Task: estimate the optB88-vdW result for cubic CuIr7 (space group #225) ((001)-plane biaxial strain: -3%, cell clamped out of plane).
Answer: theoretical E_g 0.0 eV